First-principles data

When C on O's site next to Si on Hf's site in HfZrO4 (Pc) (polar orthorhombic phase, Hf and Zr in alternate (001) planes, charge -2, at a 4-fold site of O, C1 symmetry, local vibrational mode: the 2nd highest of 3) is calculated with HSE06 at r²SCAN's lattice (remark: its lab check passed, but had no case like this; the structure may be metastable in r2SCAN), the vibrational frequency in the harmonic approximation is 847 cm⁻¹.
When a Be–vacancy defect pair (BeGa–VGa) in GaAs (charge -1, Cs symmetry, local vibrational mode: the 2nd highest of 3) is calculated with RPBE at r²SCAN's lattice (remark: the ground state's spin is unsure), the harmonic mode frequency ω (64-site supercell, Brillouin zone sampled at one point) is 397 cm⁻¹.
When the band of the symmetric stretch of H bonded to B and Mo (mixed with the antisymmetric stretch of H bonded to B and Mo; the highest in wavenumber of 3 such; one mode per cell) at the reacting site after the step BH3 → BH2* + H* on pristine Mo(110) (A_cell = 1.1 nm²) is calculated with r²SCAN+rVV10 (remark: such values missed their lab check in r2SCAN+rVV10; the product may have lower forms), the vibrational frequency in the harmonic approximation is 2300 cm⁻¹ and the harmonic wavenumber after deuteration (H → D) is 1727 cm⁻¹.
We ran PBEsol at r²SCAN's lattice on a Be–Si defect pair (BeAl–SiAl) in AlN (charge 0, C1 symmetry, local vibrational mode: the 2nd highest of 2, mostly of atoms other than the defect's Si and Be, in a phonon gap) (remark: its lab check passed, but had no case like this) and found that its vibrational frequency in the harmonic approximation is 582 cm⁻¹.
When the band of the antisymmetric deformation of CH3 bonded to C (mixed with the scissor of CH2 bonded to C and N; 2 modes per cell) at the reacting site after the step N-Hf(NH2)(NEtMe)2* + NH3 → N-Hf(NH2)2(NEtMe)* + HNEtMe (earlier: Hf(NEtMe)4 binds at N-H and loses NEtMe as HNEtMe, then NH3 replaces the grafted group's NEtMe with NH2, releasing HNEtMe) on β-Si₃N₄(0001) functionalized with NH₂ at 6.0/nm² and NH at 6.0/nm² (A_cell = 1.5 nm²) is calculated with r²SCAN+rVV10 (remark: such values missed their lab check in r2SCAN+rVV10; the product may have lower forms), the mean harmonic wavenumber weighted by IR intensity is 1484 cm⁻¹ and the harmonic wavenumber after deuteration (H → D) is 1075 cm⁻¹.
We ran r²SCAN+rVV10 on the band of the S-H stretch of SH bonded to Hf (one mode per cell) at the reacting site after the step O-HfI3* + H2S → O-HfI2(SH)* + HI (earlier: HfI4 binds at O-H and loses I as HI) on α-cristobalite SiO2(101) with 4.9 single silanols per nm² (1.6 nm² cell) (remark: such values missed their lab check in r2SCAN+rVV10; the product may have lower forms) and found that its vibrational frequency in the harmonic approximation is 2652 cm⁻¹, its anharmonic wavenumber ν̃_anh (Morse approximation) is 2544 cm⁻¹ and its harmonic wavenumber after deuteration (H → D) is 1903 cm⁻¹.
We ran r²SCAN+rVV10 on a gain peak (mostly the Ge-H stretch of GeH bonded to Ge and two Si) in the infrared difference spectrum (after less before, reacting groups only, field normal to the surface, 20 cm-1 line width) of the step Ge2H6(g) → Ge2H5* + H* (at the two atoms of one dimer (bare Ge and bare Ge)) on otherwise hydrogen-saturated 2×1 silicon (001) surface (A_cell = 2.4 nm²) (remark: the product may have lower forms) and found that its vibrational frequency in the harmonic approximation is 2069 cm⁻¹.
We ran r²SCAN+rVV10 on the band of the Hf-Cl stretch of Cl bonded to Hf (mixed with the antisymmetric Zn-O stretch of O bonded to Hf and three Zn; one mode per cell) at the reacting site after the step HfCl4 → HfCl3* + Cl* on bare wurtzite ZnO(10-10) (1.3 nm² cell) (remark: such values missed their lab check in r2SCAN+rVV10; the product may have lower forms; less sure, as it couples to atoms that were held) and found that its vibrational frequency in the harmonic approximation is 382 cm⁻¹.
We ran rev-vdW-DF2 on the band of the Hf-N stretch of N bonded to two C and Hf (mixed with the rock of CH3 bonded to N; symmetric N-C stretch of CH3 bonded to N; 2 modes per cell) at the reacting site after the step S-H* + Hf(NMe2)4 → S-Hf(NMe2)3* + HNMe2 on (SH + H)/Ge(100)-(2×1) with one pair on every dimer and all pairs oriented alike along the row (A_cell = 1.3 nm²) (remark: the product may have lower forms) and found that its mean harmonic wavenumber weighted by IR intensity is 529 cm⁻¹.
We ran HSE06 at r²SCAN's lattice on an Y–H defect pair (Y_La–Hᵢ) in hexagonal La₂O₃ (P3̄m1) (charge +1, C1 symmetry, local vibrational mode: the 3rd highest of 3, a bend or wag of H across its bond to O) and found that its vibrational frequency in the harmonic approximation is 701 cm⁻¹.
We ran PBEsol on the band of the symmetric Co-Cl stretch of Cl bonded to three Co (mixed with the motion of the slab's own bonds; Mo-Cl stretch of Cl bonded to two Co and Mo; one mode per cell) at the reacting site after the step MoCl5 → MoCl4* + Cl* on pristine Co(0001) (A_cell = 0.8 nm²) (remark: such values missed their lab check in r2SCAN+rVV10; the product may have lower forms) and found that its vibrational frequency in the harmonic approximation is 314 cm⁻¹.
We ran r2SCAN on a Zr–H defect pair (Zr_Y–Hᵢ) in cubic Y₂O₃ (charge 0, C1 symmetry, local vibrational mode: the 3rd highest of 3) and found that its vibrational frequency in the harmonic approximation is 939 cm⁻¹ and its harmonic vibrational frequency of the deuterated defect (H → D) is 694 cm⁻¹.
We ran rev-vdW-DF2 on the band of the Hf-O stretch of O bonded to Hf and Mo (mixed with the antisymmetric Hf-N stretch of NH bonded to two Hf and Mo; the higher in wavenumber of 2 such; one mode per cell) at the reacting site after the step N-H* + MoO2Cl2 → N-MoO2Cl* + HCl on aminated monoclinic HfO2(001), with 3.8 bridging NH2 and 3.8 bridging OH per nm² (1.1 nm² cell) (remark: such values missed their lab check in r2SCAN+rVV10; the product may have lower forms; less sure, as it couples to atoms that were held) and found that its vibrational frequency in the harmonic approximation is 443 cm⁻¹.
We ran PBEsol at r²SCAN's lattice on O on F's site next to Y on Ca's site in CaF2 (Fm-3m) (charge 0, C3v symmetry, local vibrational mode: the 2nd highest of 2, 2-fold degenerate) (remark: may lie within the host's longitudinal optical band) and found that its vibrational frequency in the harmonic approximation is 439 cm⁻¹.
We ran PBEsol on the band of the bend of OH bonded to Ga (mixed with the bend of OH bonded to two Zn; one mode per cell) at the reacting site after the step O-H* + O-ZnEt* → (O)2Zn* + C2H6 (earlier: ZnEt2 binds at O-H and loses Et as C2H6) on a-InGaZnO₄ surface at a coverage of 6.9 OH/nm² (A_cell = 1.2 nm²) (remark: such values missed their lab check in r2SCAN+rVV10; one small patch, and a learned potential made the glass; the product may have lower forms) and found that its vibrational frequency in the harmonic approximation is 824 cm⁻¹.
When a Sn–N defect pair (Sn_Ga–Nᵢ) in GaN (charge 0, C1 but nearly Cs symmetry, local vibrational mode: the 2nd highest of 4) is calculated with r2SCAN, the vibrational frequency in the harmonic approximation is 791 cm⁻¹, the harmonic wavenumber after ¹⁴N → ¹⁵N isotopic substitution at the defect N atom is 782 cm⁻¹ and the harmonic wavenumber ν̃ with one nitrogen-14 atom 1.57 Å from the defect's nitrogen replaced by nitrogen-15 is 780 cm⁻¹.
When the band of the In-Cl stretch of Cl bonded to In (one mode per cell) at the reacting site after the step HfCl4 → HfCl3* + Cl* on uncovered InP(110) (A_cell = 1.5 nm²) is calculated with PBEsol (remark: the product may have lower forms), the vibrational frequency in the harmonic approximation is 317 cm⁻¹.
When the band of the antisymmetric C-H stretch of CH3 bonded to Si (the lower in wavenumber of 2 such; 2 modes per cell) at the reacting site after the step O-H* + O-SiMe2(NMe2)* → (O)2SiMe2* + HNMe2 (earlier: SiMe2(NMe2)2 binds at O-H and loses NMe2 as HNMe2) on hydroxylated α-Al₂O₃(0001) slab bearing 15.3 bridging OH per square nanometer of surface (A_cell = 1.4 nm²) is calculated with rev-vdW-DF2 (remark: such values missed their lab check in r2SCAN+rVV10; the product may have lower forms), the mean harmonic wavenumber weighted by IR intensity is 2992 cm⁻¹.
When a C–vacancy defect pair (CSi–VSi) in 4H-SiC (P6₃mc) (4H polytype, charge -2, Cs symmetry, local vibrational mode: the highest of 4 found about its light atoms, mostly of atoms other than the defect's C, in a phonon gap) is calculated with PBEsol at r²SCAN's lattice (remark: its lab check passed, but had no case like this; the ground state's spin is unsure; further local modes may be missing), the vibrational frequency in the harmonic approximation is 711 cm⁻¹.
When the band of the Ti-O stretch of OH bonded to Ti (the lower in wavenumber of 2 such; 3 modes per cell) on anatase TiO₂(001) bearing 4.7 terminal OH per nm² (A_cell = 1.3 nm²) is calculated with rev-vdW-DF2 (remark: such values missed their lab check in r2SCAN+rVV10; the real surface's full reconstruction is left out), the mean harmonic wavenumber weighted by IR intensity is 630 cm⁻¹.
When a B–vacancy defect pair (BMg–VO) in MgO (charge +2, Cs symmetry, local vibrational mode: the 3rd highest of 4, mostly of atoms other than the defect's B) is calculated with PBEsol at r²SCAN's lattice (remark: its lab check passed, but had no case like this), the vibrational frequency in the harmonic approximation is 834 cm⁻¹.
We ran r²SCAN+rVV10 on the band of the rock of CH3 bonded to N (the 2nd highest in wavenumber of 4 such; 3 modes per cell) at the reacting site after the step C-H* + Hf(NMe2)4 → C-Hf(NMe2)3* + HNMe2 on diamond C(111):H surface (one H per top-layer C) (A_cell = 0.9 nm²) (remark: the product may have lower forms) and found that its mean harmonic wavenumber weighted by IR intensity is 1143 cm⁻¹ and its harmonic wavenumber after deuteration (H → D) is 921 cm⁻¹.
When the band of the rock of CH3 bonded to C (mixed with the twist of CH2 bonded to C and Zn; the highest in wavenumber of 4 such; one mode per cell) at the reacting site after the step ZnEt2 → ZnEt* + Et* on Ru(0001), with a quarter layer of O in hcp hollows (2×2) (A_cell = 1.0 nm²) is calculated with rev-vdW-DF2 (remark: such values missed their lab check in r2SCAN+rVV10; the product may have lower forms), the vibrational frequency in the harmonic approximation is 1202 cm⁻¹.
When a C–N defect pair (CS–NS) in 2H-MoS₂ (P6₃/mmc) (2H polytype, at the measured lattice, charge -1, C3v symmetry, local vibrational mode: the 2nd highest of 4, shared by the defect's C and N) is calculated with HSE06, the vibrational frequency in the harmonic approximation is 795 cm⁻¹.